Crystal	Case	Theory	Remark	Energy relative to the wurtzite film [meV per formula unit]
layered hexagonal (held flat) AlN	clamped to the wurtzite phase's (0001) plane at +2% biaxial strain	HSE06 on r2SCAN+rVV10 geometries	not checked against measurements	280.7